Calculations on Rb4Al4Si19 in R3c, rhombohedral with an optimally tuned hybrid with spin-orbit coupling yield a calculated band-gap energy of 1.14 eV.
Calculations on CoMn2O5 in P2_1, monoclinic with r²SCAN+U yield a largest site-resolved magnetic moment of 3.37 Bohr magnetons, a net magnetization of 0.86 T and a ferromagnetic stabilization energy relative to the lowest competing magnetic order of -24 meV per magnetic atom.